Computed values

Task: estimate the r²SCAN result for ZrHfBa2O6 (space group Fm-3m).
Answer: magnetic moment 0.00 μ_B/atom

Task: estimate the r²SCAN result for Ni2NbZr3N (space group Fd-3m).
Answer: magnetic moment 0.00 μ_B/atom

Task: estimate the r²SCAN result for GaSiPN4 (space group I2_12_12_1).
Answer: magnetic moment 0.00 μ_B/atom

Q: What does r²SCAN give for Zn3CdMg2Cs4Te8 (space group C2)?
A: The magnetic moment is 0.00 μ_B/atom.

Task: estimate the r²SCAN result for HfBe2 (space group P63/mmc).
Answer: magnetic moment 0.00 μ_B/atom

Q: What does r2SCAN+U give for TaCrY2O7 (space group Imma) (remark: the magnetic order is undecided)?
A: The magnetic moment is 0.27 μ_B/atom.

Q: What does HSE06 give for AlLaN2 (space group P2_1/c)?
A: The magnetic moment is 0.00 μ_B/atom.

Task: estimate the r2SCAN+rVV10 result for Bi17K15O32 (space group C2).
Answer: magnetic moment 0.00 μ_B/atom

Task: estimate the HSE06 result for GeO2 (space group C2/m).
Answer: magnetic moment 0.00 μ_B/atom

Q: What does r2SCAN+U give for Mn2HF3 (space group P4/nmm)?
A: The magnetic moment is 0.00 μ_B/atom.

Task: estimate the r²SCAN result for Ti3TaO8 (space group P-4m2) (remark: the magnetic order is undecided).
Answer: magnetic moment 0.03 μ_B/atom

Task: estimate the r²SCAN result for LiCdZnInTe4 (space group I-4).
Answer: magnetic moment 0.00 μ_B/atom